## Y2Ag2MgGa2 (P-1), P-1 order
r²SCAN results
volume: 20.9 Å³/atom